Formula & Symmetry & Case & Functional & Shortest distance from Sb to the nearest Sb [Å] & Shortest distance from Sb to the nearest Al [Å] & Shortest distance from Sb to the nearest Ni [Å] & Shortest distance from Al to the nearest Al [Å] & Shortest distance from Al to the nearest Ni [Å] & Shortest distance from Ni to the nearest Ni [Å] \\
\hline
NiAl & Pm-3m & randomly distributed Sb_Al substitutional defects, concentration 6% on the aluminum sublattice, 2.8 per 100 sites overall & GGA-PBEsol & 3.09 & 2.82 & 2.50 & 2.75 & 2.39 & 2.71 \\